a-InGaZnO4 at a low density of 4.75 g/cm³, O atom (bonded to 1 Ga and 2 Zn; 3.69 Å from the defect) at an O vacancy holding two H (charge +2; as one H on metal and a hydroxyl; the missing O was bonded to 1 In, 1 Ga and 1 Zn; nearest metals Ga at 1.8 Å, In at 2.1 Å, Zn at 2.6 Å, Ga at 3.1 Å and Zn at 3.8 Å)
functional: DFT (r2SCAN)
remark: not checked against measurements; a learned potential made the glass; without the cell's charged background, about 0.2 eV higher per unit of positive charge; with the core hole its sign may differ
initial-state O 1s core-level shift (CLS) from the mean O binding energy in the defect-free film: -0.04 eV
O 1s binding energy shift in the initial-state approximation, relative to the same atom without the defect: 0.02 eV

amorphous indium gallium zinc oxide with an atomic ratio of In:Ga:Zn = 2:1:2, O atom (bonded to 1 In and 2 Ga; to 2 In and 2 Ga without the defect; 3.04 Å from the defect) at an O vacancy (charge 0; the missing O was bonded to 1 In, 1 Ga and 2 Zn; nearest metals Zn at 1.6 Å, Ga at 1.8 Å, Zn at 1.8 Å, In at 2.9 Å and Zn at 3.4 Å)
functional: DFT (r2SCAN)
remark: not checked against measurements; a learned potential made the glass; with the core hole its sign may differ
initial-state O 1s core-level shift (CLS) from the mean O binding energy in the defect-free film: 0.09 eV
O 1s binding energy shift in the initial-state approximation, relative to the same atom without the defect: 0.18 eV

indium gallium oxide (amorphous, 3 In per 1 Ga), O atom (bonded to 2 In and 1 Ga; 2.97 Å from the defect) at interstitial H (charge -1; as H on metal; nearest metals In at 1.8 Å, In at 2.0 Å, Ga at 2.8 Å, In at 3.0 Å and Ga at 3.7 Å)
functional: DFT (r2SCAN)
remark: not checked against measurements; a learned potential made the glass; usually not the lowest form at this charge; without the cell's charged background, about 0.2 eV higher per unit of positive charge; with the core hole its sign may differ
initial-state O 1s core-level shift (CLS) from the mean O binding energy in the defect-free film: -0.30 eV
O 1s binding energy shift in the initial-state approximation, relative to the same atom without the defect: 0.05 eV

amorphous indium gallium zinc oxide with an atomic ratio of In:Ga:Zn = 1:1:4, O atom (bonded to 1 Ga and 2 Zn; 3.62 Å from the defect) at interstitial H (charge +1; as a hydroxyl; nearest metals Ga at 2.5 Å, Zn at 2.5 Å, Zn at 2.5 Å, Zn at 2.6 Å and Zn at 2.9 Å)
functional: DFT (r2SCAN)
remark: not checked against measurements; a learned potential made the glass; without the cell's charged background, about 0.2 eV higher per unit of positive charge; with the core hole its sign may differ
initial-state O 1s core-level shift (CLS) from the mean O binding energy in the defect-free film: -0.01 eV
O 1s binding energy shift in the initial-state approximation, relative to the same atom without the defect: 0.29 eV

indium gallium oxide (amorphous, 1 In per 1 Ga), O atom (bonded to 1 In and 2 Ga; 3.18 Å from the defect) at an O vacancy holding one H (charge -1; as H on metal; the missing O was bonded to 1 In and 2 Ga; nearest metals Ga at 1.9 Å, Ga at 2.1 Å, In at 2.2 Å, In at 3.5 Å and Ga at 3.7 Å)
functional: DFT (r2SCAN)
remark: not checked against measurements; a learned potential made the glass; metals trap two of the electrons, and in HSE06 such forms are almost never as stable as charge +1; without the cell's charged background, about 0.2 eV higher per unit of positive charge; with the core hole its sign may differ
initial-state O 1s core-level shift (CLS) from the mean O binding energy in the defect-free film: -0.19 eV
O 1s binding energy shift in the initial-state approximation, relative to the same atom without the defect: -0.33 eV

amorphous indium gallium zinc oxide with an atomic ratio of In:Ga:Zn = 2:1:1, O atom (bonded to 2 In, 1 Ga and 1 Zn; 2.63 Å from the defect) at an O vacancy (charge 0; the missing O was bonded to 2 In and 2 Zn; nearest metals Zn at 1.6 Å, Zn at 1.9 Å, In at 2.1 Å, In at 2.5 Å and Ga at 3.4 Å)
functional: DFT (r2SCAN)
remark: not checked against measurements; a learned potential made the glass; with the core hole its sign may differ
initial-state O 1s core-level shift (CLS) from the mean O binding energy in the defect-free film: 0.44 eV
O 1s binding energy shift in the initial-state approximation, relative to the same atom without the defect: 0.18 eV

amorphous In-Ga-Zn oxide (In:Ga:Zn = 4:2:3), O atom (bonded to 2 In and 1 Ga; to 3 In and 1 Ga without the defect; 3.75 Å from the defect) at interstitial H (charge -1; as a hydroxyl; nearest metals Zn at 2.4 Å, Ga at 2.5 Å, Zn at 3.0 Å, In at 3.2 Å and Ga at 3.3 Å)
functional: DFT (r2SCAN)
remark: not checked against measurements; a learned potential made the glass; it may ionize in a larger cell; metals trap two of the electrons, and in HSE06 such forms are almost never as stable as charge +1; includes a lasting rearrangement of the glass; without the cell's charged background, about 0.2 eV higher per unit of positive charge; with the core hole its sign may differ
initial-state O 1s core-level shift (CLS) from the mean O binding energy in the defect-free film: -0.17 eV
O 1s binding energy shift in the initial-state approximation, relative to the same atom without the defect: -0.71 eV

In2O3 in the amorphous state, O atom (bonded to 4 In; 3.16 Å from the defect) at an O vacancy holding one H (charge +1; as H on metal; the missing O was bonded to 4 In; nearest metals In at 2.2 Å, In at 2.2 Å, In at 2.4 Å, In at 2.6 Å and In at 3.6 Å)
functional: DFT (r2SCAN)
remark: not checked against measurements; a learned potential made the glass; includes a lasting rearrangement of the glass; without the cell's charged background, about 0.2 eV higher per unit of positive charge; with the core hole its sign may differ
initial-state O 1s core-level shift (CLS) from the mean O binding energy in the defect-free film: 0.30 eV
O 1s binding energy shift in the initial-state approximation, relative to the same atom without the defect: 0.00 eV